Crystal; Symmetry; Case; Theory; Result
KBa2RuNb2O9; P-3m1; -; r2SCAN; "elastic shear modulus 100 GPa; modulus of elasticity in tension 253 GPa"
Bi3NiO6; P-1, no. 2; -; r2SCAN+U+rVV10; "mass per unit volume 8.81 g/cm³; formation energy ΔEcp relative to the most competing phases 39 meV per atom"
Mn2IrPt; Cmmm, no. 65; -; r2SCAN; B0 192 GPa
NiFeHfO5; Pca21, no. 29; -; r2SCAN+U; net magnetic moment μ 0.16 μB/atom
Ag3ZrNbS5; P4mm; -; r2SCAN+rVV10; "maximum local moment m_max 0.75 Bohr magnetons; μ0M 0.00 T; absolute value of the spin polarization at EF 0.00 %; ferromagnetic stabilization energy relative to the lowest competing magnetic order -48 meV per magnetic atom"
AgZn2InSe4; P-3m1, no. 164; -; r2SCAN+rVV10; "elastic shear modulus 16 GPa; modulus of elasticity in tension 44 GPa"
NaSrNi2Ti8N12; C2/m, no. 12; (71-1) slab; r2SCAN; electron work function 3.07 eV
ilmenite MgIrO3; -; -; r2SCAN; formation energy -1.62 eV/atom
ScRuN; Pmma, no. 51; -; r2SCAN; "mass per unit volume 7.30 g/cm³; formation energy ΔEcp relative to the most competing phases 63 meV per atom; cohesive energy Ec 6.43 eV/atom; DOS at the Fermi level 0.33 per eV per atom"
Sr2MgO2(SO4); P21; -; r2SCAN; formation energy -2.50 eV/atom
HfMn2B4; Immm; -; r2SCAN; "mass per unit volume 8.53 g/cm³; formation energy ΔEcp relative to the most competing phases 97 meV per atom; cohesive energy Ec 6.00 eV/atom; DOS at the Fermi level 0.27 per eV per atom"
Hf12Re3Ir49; I4/mmm, no. 139; -; r2SCAN; B0 319 GPa